Simulation summary

We ran HSE06 ΔSCF on r2SCAN geometries on a Ga atom (with a share of the trapped electrons; neighbours O at 1.94, 1.99 and 2.13 Å; nearest metal Ga at 2.92 Å; 1.89 Å from the defect) at an O vacancy (charge 0; the missing O was bonded to 3 Ga; nearest metals Ga at 1.9 Å, Ga at 2.2 Å, Ga at 2.4 Å, Ga at 2.6 Å and Ga at 3.9 Å) in amorphous InGaO_x (In/Ga = 1/5) (remark: not checked against measurements; a learned potential made the glass) and found that its ΔBE(Ga 2p) relative to the Ga mean in the defect-free film is -1.45 eV. When a Ga atom (neighbours O at 1.85, 1.85 and 1.89 Å; H at 1.55 Å; nearest metal Ga at 3.00 Å; 1.55 Å from the defect) at interstitial H (charge -1; as H on metal; nearest metals Ga at 1.5 Å, In at 2.7 Å, Ga at 2.8 Å, Ga at 3.5 Å and Ga at 3.6 Å) in amorphous InGaO_x (In/Ga = 1/2) is calculated with LAK ΔSCF on r2SCAN geometries (remark: not checked against measurements; a learned potential made the glass; usually not the lowest form at this charge; includes a lasting rearrangement of the glass; without the cell's charged background, about 0.2 eV higher per unit of positive charge), the ΔBE(Ga 2p) relative to the Ga mean in the defect-free film is -0.45 eV.